Lithium at the palladium position (LiPd) (next to 2 Au and 10 Pd) in cubic Pd₇Au (space group #225) (1 in 28) was studied in HSEsol, where its density of states within about 0.4 eV of the Fermi level equals 1.010 states/eV per atom.
The (110) surface of Na5H4F (space group C2/m) (9.5 Å film) was studied in DFT (LDA) (remark: doubtful: it includes the strain energy of another functional's geometry), where its surface energy equals 0.7 J/m2.